Calculated properties

Q: What does r2SCAN give for the Mössbauer signal from 193Ir nuclei in CaSnIrO6 (calcium tin iridium oxide) (space group P-31c)?
A: The iridium quadrupole splitting Δ is 0.47 mm/s, the zz component of the Ir electric-field-gradient tensor in its principal axis system is 3.02 ×10²¹ V/m² and the EFG asymmetry parameter η at the Ir site is 0.28.

Q: What does HSE06 with spin–orbit coupling give for holes in the valence band of CuGeIrS4 (space group Imma)?
A: The Seebeck coefficient α for a doping density of 1e+18/cm³ at 600 K is 685 uV/K, the Seebeck coefficient α for a doping density of 1e+19/cm³ at 600 K is 487 uV/K, the Seebeck coefficient α for a doping density of 1e+20/cm³ at 600 K is 294 uV/K and the Seebeck coefficient α for a doping density of 1e+21/cm³ at 600 K is 129 uV/K.